| compound | space group | method | mean atomic volume [Å^3/atom] |
|---|---|---|---|
| PTe2Ti2 | R-3m | r2SCAN+D4 | 22.3 |
| AlPd5Zn2 | Pbam | r²SCAN | 14.2 |